Relaxed structures from a DFT study of these cases:
- C on O's site with added H near the interface of amorphous HfO2 on amorphous InGaZn4O7
- C on O's site near the interface of amorphous HfO2 on amorphous InGaZn4O7

They can include metastable forms and reference structures, such as a clean host or a free molecule. Learned potentials proposed many of the starting structures, and made any amorphous part.

A periodic cell (CGa11Hf40In11O156Zn44, charge +6), relaxed in HSE06:
263
Lattice="11 0 0 0 11 0 0 0 26.5684" pbc="T T T"
O 4.42 8.557 0.163
O 2.952 6.455 0.635
O 10.969 7.177 0.578
In 1.427 2.589 0.941
O 9.729 9.545 0.88
O 6.737 8.98 1.054
O 1.94 10.016 1.118
Zn 7.359 7.128 1.171
Zn 0.092 10.851 1.234
O 6.166 5.593 1.323
Zn 5.888 1.849 1.546
O 1.208 4.533 1.491
Zn 2.917 8.347 1.488
O 5.209 0.016 1.589
In 7.98 10.502 1.669
Zn 4.399 5.982 2.022
O 10.829 1.612 2.097
Zn 3.347 0.116 2.163
O 7.797 1.457 2.244
Zn 10.143 7.867 2.247
O 2.591 1.864 2.502
O 5.31 3.334 2.59
O 8.837 4.138 2.736
Zn 5.543 9.107 2.689
Ga 9.244 2.386 2.836
Zn 6.869 4.42 2.76
O 8.397 7.258 2.837
O 4.201 7.786 2.904
Zn 1.415 5.186 3.261
O 3.394 5.423 3.643
O 0.045 6.488 3.696
O 7.034 9.989 3.651
Zn 0.939 1.867 3.787
In 3.683 3.233 3.788
O 10.273 9.172 3.902
O 3.932 10.517 3.976
In 8.98 5.711 4.189
Zn 5.703 0.229 4.432
O 9.892 1.86 4.547
O 1.677 3.539 4.461
Ga 3.57 7.026 4.649
O 2.139 8.318 4.558
Zn 8.204 8.722 4.562
O 7.027 4.887 4.677
Zn 10.133 10.928 4.738
Ga 0.358 7.926 4.807
O 4.973 2.059 5.036
O 1.24 0.289 5.084
Ga 2.682 9.995 5.159
Zn 6.317 3.359 5.519
O 8.225 7.181 5.731
O 4.998 7.365 5.743
O 9.979 4.934 5.911
Zn 0.973 4.661 5.957
Zn 9.505 3.042 6.137
O 8.833 10.333 6.053
Zn 6.467 6.129 6.153
O 2.32 6.046 6.334
O 5.923 10.827 6.423
O 0.026 7.889 6.6
Ga 1.135 1.313 6.655
O 7.7 2.382 6.74
Zn 4.611 1.338 6.786
Zn 5.298 8.949 6.799
Ga 7.64 0.469 6.866
O 0.407 2.946 6.948
O 3.22 9.447 6.862
O 5.298 4.449 6.957
Zn 10.096 9.498 7.341
O 2.801 1.084 7.393
In 9.39 6.509 7.367
Zn 3.643 5.234 7.528
Zn 1.884 7.564 7.607
O 0.092 0.182 7.683
O 7.538 5.51 8.071
In 6.555 3.599 8.443
O 6.274 8.28 8.45
Ga 2.561 10.382 8.393
O 5.14 1.996 8.575
O 7.715 0.182 8.656
Zn 0.585 3.837 8.741
O 10.645 5.543 8.765
O 9.351 8.33 8.766
O 3.472 6.803 8.927
O 1.452 8.978 8.93
O 2.552 4.075 9
Zn 3.235 2.27 9.23
Zn 5.735 0.388 9.408
Ga 0.126 0.831 9.41
Zn 4.559 8.296 9.503
O 4.109 10.187 9.553
In 6.618 6.39 9.713
O 1.937 0.697 9.761
O 10.623 2.514 9.792
In 7.697 9.28 9.766
Zn 8.282 1.257 10.277
O 5.298 4.787 10.255
In 10.844 8.888 10.298
O 7.345 3.023 10.353
O 10.04 10.801 10.421
In 3.285 5.448 10.498
Ga 10.206 5.859 10.482
O 8.348 6.043 10.928
O 6.83 10.881 10.918
O 5.923 7.957 10.987
O 3.848 1.914 11.216
O 0.389 7.09 11.18
In 3.135 10.876 11.332
Zn 5.529 3.108 11.401
O 8.869 8.825 11.525
Zn 8.392 4.137 11.596
Zn 10.711 2.546 11.742
O 10.377 4.48 11.714
O 1.515 9.775 12.012
O 9.039 1.58 12.134
O 2.237 4.657 12.178
O 3.639 6.95 12.2
Zn 1.927 7.91 12.191
Zn 2.547 2.759 12.33
Zn 9.184 10.523 12.432
Zn 8.29 7.312 12.493
Ga 5.079 8.029 12.672
Zn 6.15 10.93 12.669
O 4.514 9.921 12.766
O 0.954 1.722 12.988
O 6.015 1.925 12.985
Zn 0.497 5.456 13.038
O 4.992 4.287 13.378
Ga 7.848 1.922 13.45
O 8.094 4.006 13.567
Zn 3.418 5.424 13.589
O 6.588 7.222 13.574
Zn 0.882 10.743 13.703
O 9.577 6.551 13.812
Zn 6.554 5.199 13.875
O 1.347 7.134 13.874
O 7.689 10.972 13.882
O 10.11 9.921 14.12
O 3.002 2.619 14.294
Zn 10.64 8.093 14.357
O 10.977 4.216 14.628
Hf 4.922 2.631 14.674
O 4.519 8.173 14.766
Zn 4.094 10.193 14.757
Hf 1.09 2.569 14.964
O 2.185 9.836 14.979
O 9.129 1.992 15.114
Hf 9.281 5.172 15.169
O 6.979 2.333 15.309
O 3.059 5.756 15.5
Hf 2.55 7.728 15.477
O 0.614 0.847 15.702
O 4.785 0.764 15.703
C 8.157 2.579 15.668
O 7.226 5.67 15.735
Hf 6.465 7.675 15.663
Hf 8.528 10.212 15.656
O 8.506 8.177 15.828
O 0.631 8.095 16.186
O 6.489 9.657 16.193
O 5.039 3.855 16.253
O 8.379 3.501 16.537
O 1.924 3.223 16.707
Hf 1.195 10.274 16.891
O 9.79 5.872 16.985
O 10.02 9.947 17.002
O 7.811 0.664 17.107
Hf 3.345 4.589 17.161
O 5.456 6.882 17.223
O 2.947 8.772 17.22
Hf 5.815 0.256 17.346
Hf 10.166 7.814 17.496
Hf 6.602 4.775 17.663
O 2.211 0.621 17.892
O 10.473 3.467 18.131
Hf 8.947 2.106 18.267
O 2.863 6.239 18.253
O 10.569 0.905 18.477
Hf 1.182 2.198 18.462
Hf 4.208 7.833 18.482
O 4.896 4.53 18.648
O 5.048 9.864 18.639
O 7.237 3.139 18.736
O 8.668 8.507 18.739
O 7.837 5.858 18.832
O 0.442 9.179 18.765
O 5.104 1.527 18.993
O 2.498 3.789 19.087
O 0.164 6.624 19.066
Hf 9.787 5.131 19.163
Hf 9.637 10.256 19.402
O 8.283 0.728 19.663
O 5.708 7.448 19.903
Hf 1.919 5.652 20.05
Hf 4.266 3.255 20.129
O 9.149 3.077 20.332
Hf 7.755 7.606 20.312
O 2.554 10.464 20.336
Hf 4.502 10.999 20.296
O 2.969 7.616 20.378
O 1.069 1.958 20.488
O 0.281 4.569 20.503
Hf 1.331 8.938 20.567
Hf 7.285 2.163 20.783
O 9.066 6.252 20.993
O 10.96 10.475 21.009
O 8.737 9.312 21.062
O 5.907 3.576 21.22
O 3.495 4.908 21.206
O 6.233 0.505 21.32
O 3.61 1.621 21.266
Hf 10.704 2.965 21.62
Hf 4.817 7.49 21.735
O 4.688 9.543 21.789
Hf 1.822 0.678 21.941
O 0.017 8.04 22.044
O 6.79 8.197 22.208
O 1.41 6.042 22.28
O 5.899 6.002 22.582
O 1.876 9.598 22.579
O 7.705 2.541 22.709
Hf 9.91 9.816 22.736
O 10.94 1.24 22.822
Hf 10.041 6.21 22.774
O 1.634 3.175 22.917
Hf 6.33 10.196 22.875
O 10.275 4.22 23.093
Hf 2.816 4.702 23.144
Hf 6.466 4.187 23.185
O 3.594 7.234 23.333
O 8.241 10.816 23.404
Hf 1.586 7.798 23.492
O 4.542 3.601 23.706
O 8.214 5.516 23.659
O 9.029 8.08 23.667
O 2.288 0.852 23.985
Hf 7.126 7.198 24.139
O 5.726 0.676 24.186
O 5.964 8.921 24.549
Hf 0.592 2.302 24.603
O 0.049 6.774 24.601
O 0 9.607 24.578
Hf 7.772 1.445 24.683
Zn 9.209 4.069 24.878
O 2.462 5.677 24.868
Hf 4.082 1.96 24.955
O 9.594 2.025 24.981
O 7.245 3.495 25.047
O 5.665 6.048 25.173
O 2.295 8.445 25.258
Hf 3.956 7.102 25.483
Hf 1.968 10.422 25.506
O 2.409 2.884 25.654
O 0.04 4.053 25.691
Hf 9.929 8.202 25.714
O 3.795 0.117 25.897
O 8.18 7.286 25.935
O 0.763 0.922 26.198
O 7.38 0.254 26.252
Hf 5.597 10.135 26.255
O 5.181 2.608 26.413
Zn 5.996 4.401 26.356
Hf 1.082 5.663 26.411

A periodic cell (CGa11Hf40In11O156Zn44, charge +5, net moment 1 μB), relaxed in HSE06:
263
Lattice="11 0 0 0 11 0 0 0 26.5684" pbc="T T T"
O 4.443 8.588 0.096
O 2.967 6.493 0.603
O 10.974 7.22 0.567
In 1.4 2.649 0.902
O 9.732 9.585 0.86
O 6.754 9.023 0.996
Zn 7.354 7.163 1.14
O 1.938 10.064 1.077
Zn 0.09 10.903 1.185
O 6.166 5.618 1.305
Zn 2.919 8.401 1.386
O 5.19 0.039 1.543
Zn 5.864 1.878 1.509
O 1.262 4.592 1.494
In 7.981 10.549 1.626
Zn 4.384 5.989 1.972
Zn 3.331 0.162 2.13
O 10.812 1.659 2.067
O 7.774 1.498 2.221
Zn 10.142 7.903 2.239
O 2.563 1.905 2.474
O 5.269 3.365 2.554
Zn 5.546 9.194 2.603
O 8.811 4.168 2.728
Ga 9.226 2.416 2.819
Zn 6.839 4.435 2.754
O 8.39 7.29 2.82
O 4.22 7.849 2.811
Zn 1.416 5.229 3.278
O 3.4 5.493 3.644
O 7.037 10.025 3.62
O 0.031 6.512 3.702
Zn 0.923 1.897 3.767
In 3.665 3.262 3.78
O 10.276 9.187 3.91
O 3.918 10.55 3.945
In 8.949 5.737 4.181
Zn 5.695 0.248 4.426
O 9.877 1.877 4.525
O 1.667 3.57 4.454
Ga 3.655 7.155 4.51
Zn 8.184 8.736 4.536
O 2.152 8.337 4.58
O 6.987 4.898 4.67
Zn 10.112 10.946 4.732
Ga 0.363 7.939 4.82
O 4.946 2.087 5.035
O 1.23 0.321 5.081
Ga 2.681 10.039 5.154
Zn 6.294 3.377 5.556
O 8.187 7.2 5.723
O 4.995 7.413 5.708
O 9.918 4.935 5.901
Zn 0.905 4.641 5.972
Zn 9.459 3.041 6.134
Zn 6.433 6.144 6.15
O 8.823 10.368 6.065
O 5.923 10.852 6.403
O 2.172 5.977 6.5
O 10.973 7.9 6.599
Ga 1.114 1.32 6.666
Zn 4.585 1.328 6.783
O 7.674 2.395 6.754
Zn 5.283 8.982 6.808
O 3.272 9.558 6.846
Ga 7.622 0.487 6.895
O 0.349 2.936 6.951
O 5.282 4.484 6.978
O 2.774 1.134 7.422
In 9.356 6.517 7.364
Zn 10.066 9.511 7.351
Zn 3.602 5.22 7.536
O 0.099 0.173 7.706
Zn 1.75 7.452 7.722
O 7.532 5.509 8.088
O 6.259 8.29 8.444
Ga 2.556 10.382 8.396
In 6.503 3.621 8.503
O 5.134 1.991 8.566
O 7.691 0.189 8.687
Zn 0.584 3.845 8.74
O 10.65 5.564 8.754
O 9.329 8.345 8.78
O 1.437 8.974 8.919
O 2.544 4.05 9.044
O 3.455 6.797 8.957
Zn 3.24 2.253 9.251
Ga 0.132 0.835 9.429
Zn 5.723 0.422 9.474
Zn 4.542 8.293 9.499
O 4.107 10.186 9.561
In 6.621 6.409 9.723
O 1.942 0.682 9.793
O 10.625 2.519 9.795
In 7.67 9.288 9.794
O 5.316 4.785 10.239
Zn 8.288 1.247 10.34
In 10.831 8.904 10.317
O 7.319 3 10.41
In 3.294 5.432 10.514
Ga 10.21 5.864 10.479
O 10.033 10.823 10.452
O 8.354 6.037 10.93
O 5.917 7.971 10.982
O 6.83 10.899 10.972
O 3.929 1.873 11.23
O 0.388 7.099 11.156
In 3.149 10.85 11.358
Zn 5.543 3.141 11.522
O 8.859 8.822 11.539
Zn 8.405 4.131 11.591
Zn 10.761 2.547 11.746
O 10.38 4.476 11.704
O 1.527 9.736 12.011
O 9.087 1.614 12.203
O 2.234 4.618 12.181
O 3.647 6.913 12.191
Zn 1.92 7.863 12.207
Zn 2.61 2.733 12.313
Zn 8.325 7.29 12.521
Zn 9.198 10.512 12.477
Ga 5.072 8.008 12.678
O 4.547 9.911 12.78
Zn 6.207 10.912 12.758
O 1.023 1.691 12.939
O 6.086 1.895 13.148
Zn 0.47 5.396 13.077
O 5.017 4.202 13.329
Ga 7.919 1.999 13.525
O 8.067 3.985 13.566
Zn 3.448 5.351 13.578
O 6.592 7.196 13.552
Zn 0.877 10.671 13.721
O 9.577 6.458 13.823
O 7.786 0.007 13.911
Zn 6.508 5.183 13.895
O 1.343 7.047 13.865
O 10.114 9.827 14.124
O 3.069 2.613 14.278
Zn 10.627 8.006 14.397
O 10.905 4.045 14.619
O 4.491 8.1 14.733
Hf 4.961 2.496 14.773
Zn 4.045 10.108 14.765
Hf 1.175 2.512 14.93
O 2.141 9.696 14.971
Hf 9.238 5.057 15.193
O 3.066 5.676 15.473
Hf 2.522 7.647 15.492
O 0.722 0.767 15.589
Hf 6.451 7.669 15.638
O 4.581 0.684 15.732
C 7.999 2.217 15.692
O 7.197 5.669 15.721
Hf 8.535 10.163 15.708
O 8.472 8.116 15.837
O 9.043 1.389 15.882
O 6.777 1.759 15.926
O 6.448 9.686 16.038
O 5.089 3.864 16.21
O 0.622 7.89 16.2
O 8.263 3.412 16.266
O 1.926 3.202 16.702
O 10.089 9.796 16.935
Hf 1.209 10.251 16.92
O 9.698 5.742 17.021
Hf 3.377 4.558 17.146
O 5.443 6.907 17.207
O 2.902 8.754 17.224
Hf 5.826 0.226 17.321
Hf 10.166 7.69 17.511
Hf 6.663 4.743 17.617
O 7.862 0.101 17.71
O 2.272 0.604 17.879
Hf 9.016 1.974 17.981
O 10.695 0.79 18.206
O 2.879 6.215 18.211
O 10.429 3.373 18.258
Hf 1.218 2.16 18.455
Hf 4.199 7.839 18.469
O 4.956 4.489 18.604
O 5.003 9.867 18.604
O 7.446 3.117 18.66
O 8.686 8.46 18.718
O 0.419 9.143 18.771
O 7.773 5.86 18.878
O 5.143 1.555 18.951
O 2.52 3.786 19.073
O 0.147 6.546 19.053
Hf 9.685 5.054 19.277
Hf 9.603 10.273 19.27
O 8.836 1.108 19.876
O 5.691 7.481 19.891
Hf 1.901 5.661 20.005
Hf 4.291 3.284 20.123
Hf 4.523 0.037 20.253
Hf 7.747 7.641 20.291
O 2.569 10.487 20.33
O 2.959 7.62 20.354
O 1 1.946 20.455
O 0.31 4.564 20.545
Hf 1.325 8.973 20.556
Hf 7.387 2.253 20.718
O 8.988 3.611 20.684
O 9.1 6.369 21.002
O 8.697 9.418 20.99
O 10.972 10.483 20.959
O 6.337 0.515 21.184
O 3.62 1.648 21.226
O 5.946 3.63 21.169
O 3.495 4.929 21.185
Hf 10.644 2.982 21.607
Hf 4.823 7.541 21.72
O 4.711 9.599 21.758
Hf 1.813 0.713 21.91
O 0.026 8.072 22.036
O 6.803 8.24 22.175
O 1.406 6.068 22.285
O 5.915 6.049 22.563
O 1.884 9.64 22.585
O 7.648 2.516 22.719
Hf 9.919 9.864 22.671
O 10.926 1.241 22.812
Hf 10.081 6.201 22.758
Hf 6.384 10.252 22.798
O 1.666 3.158 22.855
Hf 6.485 4.214 23.144
Hf 2.805 4.712 23.108
O 10.372 4.194 23.179
O 3.596 7.289 23.316
O 8.27 10.846 23.401
Hf 1.584 7.838 23.482
O 8.246 5.526 23.622
O 9.042 8.107 23.635
O 4.556 3.632 23.665
O 2.289 0.896 23.953
O 5.729 0.689 24.138
Hf 7.153 7.231 24.094
O 6.011 8.961 24.496
O 0.003 9.636 24.548
Hf 7.777 1.49 24.649
Hf 0.583 2.365 24.557
O 0.05 6.796 24.593
O 2.467 5.699 24.842
Hf 4.076 1.989 24.909
Zn 9.213 4.109 24.906
O 9.594 2.068 24.976
O 7.25 3.542 25.03
O 5.68 6.085 25.148
O 2.282 8.471 25.257
Hf 3.969 7.123 25.435
Hf 1.953 10.464 25.447
O 2.409 2.928 25.608
Hf 9.933 8.235 25.683
O 3.795 0.143 25.843
O 0.042 4.074 25.756
O 8.193 7.302 25.908
O 7.365 0.309 26.23
O 0.766 0.969 26.159
Hf 5.605 10.174 26.173
Zn 5.999 4.434 26.324
O 5.175 2.638 26.373
Hf 1.095 5.708 26.401

A periodic cell (CGa11Hf40In11O156Zn44, charge +4), relaxed in HSE06:
263
Lattice="11 0 0 0 11 0 0 0 26.5684" pbc="T T T"
O 4.409 8.659 0.09
O 10.988 7.204 0.542
O 2.974 6.519 0.602
O 9.718 9.565 0.836
In 1.4 2.627 0.872
O 6.777 9.006 0.909
Zn 7.351 7.136 1.116
O 1.921 10.079 1.079
Zn 0.062 10.907 1.13
O 6.165 5.592 1.293
Zn 5.877 1.874 1.443
Zn 2.896 8.414 1.376
O 5.208 0.032 1.518
O 1.293 4.575 1.48
In 7.968 10.548 1.58
Zn 4.385 5.984 1.938
Zn 3.344 0.163 2.091
O 10.811 1.65 2.054
O 7.773 1.485 2.227
Zn 10.14 7.904 2.199
O 2.563 1.898 2.46
O 5.273 3.333 2.527
Zn 5.559 9.187 2.503
O 8.813 4.155 2.717
Zn 6.836 4.411 2.73
Ga 9.229 2.403 2.805
O 8.395 7.28 2.803
O 4.236 7.852 2.78
Zn 1.43 5.216 3.263
O 3.413 5.49 3.629
O 7.034 9.997 3.578
Zn 0.933 1.886 3.743
O 0.038 6.493 3.684
In 3.672 3.248 3.752
O 10.286 9.172 3.883
O 3.912 10.559 3.923
In 8.954 5.723 4.16
Zn 5.699 0.226 4.385
O 1.676 3.559 4.448
O 9.885 1.87 4.514
Ga 3.686 7.164 4.466
Zn 8.181 8.707 4.483
O 2.166 8.324 4.564
O 6.985 4.888 4.651
Zn 10.118 10.934 4.693
Ga 0.373 7.926 4.791
O 4.953 2.081 5.018
O 1.23 0.311 5.068
Ga 2.685 10.034 5.129
Zn 6.294 3.371 5.545
O 8.189 7.189 5.704
O 4.999 7.406 5.695
O 9.919 4.925 5.888
Zn 0.906 4.622 5.964
O 8.835 10.368 6.033
Zn 9.463 3.031 6.118
Zn 6.437 6.136 6.128
O 5.934 10.846 6.376
O 2.157 5.944 6.541
Ga 1.119 1.312 6.65
O 10.982 7.891 6.57
O 7.677 2.392 6.739
Zn 4.585 1.317 6.756
Zn 5.288 8.979 6.788
O 3.285 9.567 6.822
Ga 7.633 0.483 6.864
O 0.348 2.922 6.954
O 5.292 4.486 6.979
In 9.365 6.51 7.346
Zn 10.075 9.507 7.314
O 2.779 1.135 7.409
Zn 3.609 5.208 7.549
O 0.125 0.153 7.699
Zn 1.728 7.421 7.728
O 7.547 5.497 8.089
O 6.264 8.279 8.427
Ga 2.56 10.374 8.375
O 5.139 1.986 8.543
In 6.51 3.614 8.501
O 7.717 0.182 8.655
Zn 0.593 3.833 8.746
O 10.671 5.563 8.738
O 9.35 8.34 8.736
O 1.452 8.957 8.905
O 3.478 6.777 8.982
O 2.553 4.037 9.066
Zn 3.255 2.243 9.251
Zn 5.739 0.407 9.42
Ga 0.144 0.825 9.419
Zn 4.556 8.284 9.496
O 4.118 10.177 9.534
In 6.637 6.405 9.72
O 1.956 0.675 9.78
O 10.618 2.501 9.793
In 7.688 9.276 9.755
Zn 8.287 1.238 10.341
O 5.346 4.773 10.262
In 10.846 8.887 10.303
O 7.335 2.991 10.409
O 10.041 10.816 10.442
In 3.323 5.414 10.537
Ga 10.248 5.866 10.469
O 8.388 6.059 10.904
O 6.826 10.89 10.922
O 5.946 7.975 10.977
O 0.447 7.085 11.138
O 3.954 1.867 11.237
In 3.178 10.844 11.339
Zn 8.414 4.175 11.538
O 8.899 8.759 11.459
Zn 5.569 3.121 11.564
O 10.406 4.457 11.672
Zn 10.735 2.513 11.751
O 1.562 9.729 11.986
O 2.278 4.606 12.207
O 3.714 6.913 12.231
Zn 1.977 7.863 12.191
O 9.053 1.56 12.252
Zn 2.658 2.718 12.36
Zn 9.151 10.464 12.405
Zn 8.361 7.287 12.54
Ga 5.128 8.039 12.683
Zn 6.2 10.933 12.713
O 4.529 9.906 12.786
O 1.035 1.699 12.935
Zn 0.484 5.374 13.076
O 6.141 1.871 13.196
O 5.032 4.17 13.376
O 8.072 4.12 13.499
Ga 7.968 2.196 13.558
Zn 3.477 5.358 13.604
O 6.611 7.22 13.599
Zn 0.924 10.682 13.693
O 9.625 6.431 13.811
O 1.435 7.039 13.847
O 7.687 10.449 13.78
Zn 6.492 5.225 13.9
O 10.213 9.729 13.985
O 3.11 2.536 14.331
Zn 10.732 7.921 14.391
O 10.958 4.091 14.608
O 4.552 8.179 14.848
Zn 4.036 10.137 14.794
Hf 1.2 2.529 14.934
Hf 5.023 2.472 14.858
O 2.123 9.696 15
Hf 9.248 5.053 15.246
Hf 8.692 9.982 15.445
C 8.066 2.024 15.495
O 3.09 5.697 15.494
Hf 2.523 7.657 15.533
O 0.708 0.793 15.582
Hf 6.466 7.698 15.714
O 4.643 0.647 15.804
O 7.163 5.617 15.768
O 8.523 7.974 15.86
O 8.876 1.01 15.986
O 6.8 1.852 16.041
O 8.637 3.195 16.081
O 0.626 7.713 16.225
O 5.02 3.88 16.269
O 6.676 9.697 16.306
O 1.851 3.234 16.74
O 10.173 9.75 16.778
Hf 1.204 10.291 16.952
O 9.646 5.727 17.094
Hf 3.304 4.582 17.176
O 5.419 6.916 17.255
O 2.844 8.792 17.272
Hf 5.932 0.248 17.404
Hf 10.142 7.734 17.544
Hf 6.541 4.886 17.67
O 2.219 0.667 17.923
Hf 8.986 2.037 17.852
O 10.61 0.823 18.211
O 2.821 6.24 18.237
O 7.768 0.43 18.416
O 10.387 3.396 18.435
Hf 1.146 2.204 18.506
Hf 4.124 7.862 18.522
O 7.521 3.304 18.556
O 4.856 4.519 18.644
O 4.953 9.926 18.621
O 8.692 8.617 18.757
O 0.34 9.219 18.789
O 7.677 6.034 18.883
O 5.228 1.64 19.096
O 2.403 3.827 19.136
O 0.114 6.563 19.108
Hf 9.514 5.097 19.313
Hf 9.541 10.419 19.432
O 5.635 7.545 19.902
Hf 1.794 5.655 20.064
Hf 4.222 3.305 20.169
Hf 4.497 0.034 20.303
O 9.14 1.398 20.278
Hf 7.707 7.744 20.29
O 2.534 10.475 20.343
O 2.899 7.621 20.363
O 0.94 2.009 20.508
Hf 7.267 2.191 20.532
Hf 1.262 8.961 20.568
O 8.701 3.834 20.759
O 0.057 4.667 20.766
O 9.058 6.484 20.973
O 10.951 10.492 21.001
O 5.92 3.616 21.119
O 8.588 9.553 21.083
O 6.333 0.48 21.189
O 3.57 1.647 21.236
O 3.497 4.983 21.178
Hf 10.301 2.774 21.465
Hf 4.802 7.54 21.751
O 4.713 9.603 21.785
Hf 1.773 0.713 21.918
O 10.955 8.045 22.044
O 6.785 8.201 22.17
O 1.431 6.06 22.273
Hf 10.236 5.912 22.518
O 7.63 2.444 22.623
O 5.875 6.033 22.595
O 1.823 9.624 22.578
O 10.911 1.218 22.831
Hf 9.914 9.904 22.768
Hf 6.468 10.216 22.784
O 1.838 3.201 22.968
Hf 6.597 4.196 23.022
Hf 2.936 4.747 23.141
O 10.368 3.93 23.173
O 3.553 7.306 23.318
O 8.289 10.938 23.426
O 8.335 5.551 23.491
Hf 1.509 7.829 23.495
O 4.657 3.635 23.646
O 8.887 8.38 23.8
O 2.297 0.874 23.93
O 5.722 0.62 24.142
Hf 7.185 7.197 24.102
Hf 0.569 2.438 24.487
O 10.954 6.749 24.481
O 5.994 8.925 24.479
Hf 7.766 1.536 24.628
O 0.029 9.623 24.569
O 2.462 5.729 24.848
Hf 4.061 2.001 24.855
O 7.276 3.612 24.945
Zn 9.221 4.152 24.904
O 9.573 2.082 25.004
O 5.665 6.152 25.193
O 2.243 8.476 25.257
Hf 3.962 7.186 25.429
Hf 1.946 10.482 25.443
O 2.425 2.923 25.618
Hf 9.896 8.198 25.646
O 0.037 4.099 25.745
O 3.783 0.185 25.851
O 8.23 7.127 25.913
O 0.751 0.983 26.129
Hf 5.602 10.21 26.094
O 7.345 0.354 26.227
Zn 5.984 4.458 26.248
O 5.222 2.637 26.301
Hf 1.103 5.702 26.398
